| Crystal | Space group | System | Theory | Remark | Result |
|---|---|---|---|---|---|
| HfTa₂Ge₆ (hafnium tantalum germanide) | C222, no. 21 | neutral V_Ge defect (next to 5 Ge, 3 Hf and 2 Ta), pure-element reservoirs, 36-atom supercell | LAK | doubtful: it includes the strain energy of another functional's geometry | formation energy E_f 1.26 eV |
| magnesium fluoride (MgF₂) | Pa3̄, no. 205 | (001)-oriented surface, slab thickness = 10.0 Å | GGA-PBEsol | - | ionization energy 8.24 eV |